First-principles data

With HSE06 hybrid DFT, we obtain for intermetallic VRuIrGa [F-43m] (1.5 GPa) a min. optical phonon freq. at Γ (imag. as negative) of 201.1 1/cm.
Calculations on HfSn2GeO8 [Cmm2] with r2SCAN meta-GGA yield a min. optical phonon freq. at Γ (imag. as negative) of 98.66 1/cm, a direction-averaged lattice contribution to the thermal conductivity at 300 K of 21.41 W/m-K and an isotopically pure lattice thermal conductivity κ_pure at 300 K, averaged over x, y and z of 21.88 W/m-K.
With r2SCAN meta-GGA, we obtain for Cd4BeS4Se [R3m] a min. optical phonon freq. at Γ (imag. as negative) of 25.06 1/cm.
Calculations on Sn2S2SeTe [P3m1] (+1% axial strain along [1-100] at fixed cross-section) with r2SCAN+D3(BJ) yield a min. optical phonon freq. at Γ (imag. as negative) of 22.45 1/cm.
Calculations on BeCdSeTe [Pmm2] with HISS yield a min. optical phonon freq. at Γ (imag. as negative) of 72.04 1/cm.
With DFT (PBEsol), we obtain for Ge7C [Pmm2] a min. optical phonon freq. at Γ (imag. as negative) of 66.39 1/cm.
Calculations on dicobalt carbide [Pnnm] (-2.4% [100] uniaxial strain) with r2SCAN meta-GGA yield a min. optical phonon freq. at Γ (imag. as negative) of 142.5 1/cm.
With PET-OMAD-S (machine-learned potential), we obtain for CsCl-type ruthenium monosilicide (-2.4% [111] uniaxial strain) a min. optical phonon freq. at Γ (imag. as negative) of 220.4 1/cm.
With HSE06 hybrid DFT, we obtain for intermetallic BaMgZnAl [F-43m] (1.5 GPa) a min. optical phonon freq. at Γ (imag. as negative) of 96.37 1/cm.
Calculations on MgIrNi2C [P4/mmm] with DFT (PBEsol) yield a min. optical phonon freq. at Γ (imag. as negative) of 120.8 1/cm, a phonon contribution to the basal-plane electrical resistivity at 300 K of 36.20 μΩ-cm, a phonon resistivity ρ_ph parallel to c at T = 300 K of 33.57 μΩ-cm, a total EPC strength λ of 0.614 and an electronic mean free path ℓ at 300 K of 5.208 nm.
With PET-OMat-S (machine-learned potential), we obtain for intermetallic TiNbMoZn [P4mm] a min. optical phonon freq. at Γ (imag. as negative) of 130.7 1/cm.
Calculations on In3AlAs3Sb [Pmm2] with CHGNet 0.3.0 (machine-learned potential) yield a min. optical phonon freq. at Γ (imag. as negative) of 16.24 1/cm.
Calculations on RbIrS2 (rubidium iridium sulfide) [R-3m] with PET-OMAD-S (machine-learned potential) yield a min. optical phonon freq. at Γ (imag. as negative) of 78.96 1/cm, a direction-averaged lattice contribution to the thermal conductivity at 300 K of 7.210 W/m-K, a lattice thermal conductivity perpendicular to the c axis at 300 K of 9.690 W/m-K, a κ_ph ∥ c at 300 K of 2.250 W/m-K and an isotopically pure lattice thermal conductivity κ_pure at 300 K, averaged over x, y and z of 7.317 W/m-K.
With PET-OMAD-S (machine-learned potential), we obtain for Au2AlBSe4 [I-4] a min. optical phonon freq. at Γ (imag. as negative) of -25.57 1/cm.
With r2SCAN meta-GGA, we obtain for In2Ga2As3Sb [P3m1] (+1.6% [1-100] uniaxial strain) a min. optical phonon freq. at Γ (imag. as negative) of 30.83 1/cm.
With HSE06 hybrid DFT, we obtain for TaGe (tantalum germanide) [I4_1md] a min. optical phonon freq. at Γ (imag. as negative) of 87.91 1/cm.